Calculations on an O atom (bonded to Ti of the surface) of adsorbed atomic O on NH-terminated TiN(111) (1 ML of NH on the sites of the next N layer) (surface coverage 1.08 nm⁻²) with r²SCAN+rVV10 (remark: an idealized termination; a bond of the surface opens) yield a bond length O-Ti (to the surface) of 1.64 Å and a height above the adsorbate-free surface's top heavy atom of 2.4 Å.